First-principles data

Task: estimate the optB88-vdW//rev-vdW-DF2 result for C2H6(ads) on nitrogen-terminated ε-TaN(10-11) (remark: the same calculation in rev-vdW-DF2 missed its lab check on binding energies).
Answer: Gibbs adsorption energy within the harmonic approximation at 200 °C and 10 Pa 0.47 eV, Gibbs adsorption energy within the harmonic approximation at 300 °C and 10 Pa 0.69 eV and Gibbs adsorption energy within the harmonic approximation at 400 °C and 10 Pa 0.90 eV